Simulation summary

1. elementary step CH₃CH₂CHC* → CH₃CHCHC* + H* at the Al/Sc-terminated (111) surface of Al₃Sc: optB88-vdW//rev-vdW-DF2 (remark: the same calculation in rev-vdW-DF2 missed its lab check) energy barrier for the surface reaction from the adsorbed initial state 0.65 eV
2. the reaction AlClI2* → AlI2* + Cl* on Al/Ni-terminated NiAl(110): r2SCAN+rVV10//rev-vdW-DF2 (remark: the same calculation in rev-vdW-DF2 missed its lab check; a pose with a barely broken bond is lower) energy barrier for the surface reaction from the adsorbed initial state 0.46 eV
3. H-transfer step from adsorbed CH₃CHCHCCH to the Mo(321) surface, CH₃CHCHCCH* → CH₃CCHCCH* + H*: optB88-vdW//rev-vdW-DF2 (remark: the same calculation in rev-vdW-DF2 missed its lab check) energy barrier for the surface reaction from the adsorbed initial state 0.45 eV, TS energy vs. gas-phase reactant -3.89 eV
4. the reaction SiFI2* → SiFI* + I* on Si-terminated IrSi(011) (axes b < a < c): r2SCAN+rVV10//rev-vdW-DF2 (remark: the same calculation in rev-vdW-DF2 missed its lab check; the saddle has no imaginary mode on a rigid slab) energy barrier for the surface reaction from the adsorbed initial state 0.12 eV
5. Cl-transfer step from adsorbed SiHCl to the Rh(111) surface, SiHCl* → SiH* + Cl*: RPBE//rev-vdW-DF2 energy barrier for the surface reaction from the adsorbed initial state 0.15 eV
6. ZnCl* → Zn* + Cl* on Ru(0001): optB88-vdW//rev-vdW-DF2 (remark: the same calculation in rev-vdW-DF2 missed its lab check) energy barrier for the surface reaction from the adsorbed initial state 0.00 eV
7. IrI* → Ir* + I* on Ir(111): r2SCAN+rVV10//rev-vdW-DF2 (remark: the same calculation in rev-vdW-DF2 missed its lab check) energy barrier for the surface reaction from the adsorbed initial state 0.41 eV
8. dissociation of Al(Me-amd)I* into AlI* and Me-amd* on Al/Co-terminated CoAl(110), Me-amd: N,N'-dimethylacetamidinate: RPBE//rev-vdW-DF2 (remark: a bond is so stretched that an adsorbate may be little more than its pieces; the barrier may be far too high, as the path may not begin at the reactant's lowest pose) energy barrier for the surface reaction from the adsorbed initial state 1.39 eV
9. reaction cyclo[CH2CH2CH2CH2CH2CH2]* → cyclo[CH2CH2CH2CH2CH2CH]* + H* on Si-terminated hexagonal MoSi2(10-11): r2SCAN+rVV10//rev-vdW-DF2 (remark: the same calculation in rev-vdW-DF2 missed its lab check) energy barrier for the surface reaction from the adsorbed initial state 1.54 eV, TS energy vs. gas-phase reactant 1.06 eV
10. elementary step SiCl₂I* → SiCl₂* + I* at the Ni/Si-terminated (111) surface of NiSi: RPBE//rev-vdW-DF2 energy barrier for the surface reaction from the adsorbed initial state 0.14 eV
11. elementary step TiF₃* → TiF₂* + F* at the N/Ti-terminated (100) surface of TiN: rev-vdW-DF2 (remark: this method missed its lab check) energy barrier for the surface reaction from the adsorbed initial state 1.39 eV
12. elementary step CH₃C(O)CHCCH* → CH₂C(O)CHCCH* + H* at the Al/Ir-terminated (110) surface of IrAl: optB88-vdW//rev-vdW-DF2 (remark: the same calculation in rev-vdW-DF2 missed its lab check) energy barrier for the surface reaction from the adsorbed initial state 0.99 eV